Computed values

| crystal | space group | functional | result | measured |
|---|---|---|---|---|
| La6MgInC2 | P4/mmm | SevenNet-0 (machine-learned potential) | enthalpy of formation -0.27 eV per atom | - |
| beta-trilithium antimonide | - | r2SCANh | theoretical band-gap energy 1.52 eV | band gap = 1.25 eV (β) |